Crystal  Symmetry  Case  Method  Result
tetragonal perovskite barium titanate  -  (001) in-plane biaxial strain of +0.75%  DFT-PBEsol  strain energy 1.231 meV atom⁻¹; average in-plane normal stress (+ tensile, − compressive) 2.234 GPa
spinel zinc gallate  Fd-3m  +1.2% axial strain in the [111] direction  GFN1-xTB (tight binding)  strain energy 0.638 meV atom⁻¹; uniaxial stress (tension positive) 1.517 GPa
14H-silicon carbide  P3m1  (10-10) in-plane biaxial strain of +0.5%  DFT-r2SCAN  strain energy 0.893 meV atom⁻¹; average in-plane normal stress (+ tensile, − compressive) 2.840 GPa
LiCuBr2  P-4m2  +1.5% biaxial strain in the (001) plane  PBE+D3(BJ)  strain energy 0.699 meV atom⁻¹; average in-plane normal stress (+ tensile, − compressive) 0.343 GPa
Mg2SSe  P-4m2  -0.5% axial strain in the [110] direction  DFT-PBEsol  strain energy 0.050 meV atom⁻¹; uniaxial stress (tension positive) -0.127 GPa
SnSi2  I-4m2  (110) in-plane biaxial strain of -1.6%  DFT-PBEsol  strain energy 4.805 meV atom⁻¹; average in-plane normal stress (+ tensile, − compressive) -1.960 GPa
rhombohedral graphite (carbon)  -  +2% (0001) biaxial strain, out-of-plane dimension fixed  GFN1-xTB (tight binding)  strain energy 30.23 meV atom⁻¹; average in-plane normal stress (+ tensile, − compressive) 26.95 GPa
Co2GeSi  P21  +1% biaxial strain in the (001) plane, other dimensions held  DFT-PBEsol  strain energy 3.134 meV atom⁻¹; average in-plane normal stress (+ tensile, − compressive) 4.635 GPa
cubic aluminum phosphide  -  (110) in-plane biaxial strain of -1%  MACE-MPA-0 (machine-learned potential)  strain energy 2.378 meV atom⁻¹; average in-plane normal stress (+ tensile, − compressive) -1.847 GPa
Zn2SSe  P-4m2  +2% biaxial strain in the (001) plane  DFT (LDA)  strain energy 4.120 meV atom⁻¹; average in-plane normal stress (+ tensile, − compressive) 1.772 GPa
WMo3  Cmmm  -1.5% uniaxial strain along [010]  PET-OMAD-S (machine-learned potential)  strain energy 2.831 meV atom⁻¹; uniaxial stress (tension positive) -3.898 GPa
ZrTi2N3  P-3m1  (0001) in-plane biaxial strain of -3%  PET-MAD-S 1.6 (machine-learned potential)  strain energy 23.17 meV atom⁻¹; average in-plane normal stress (+ tensile, − compressive) -12.48 GPa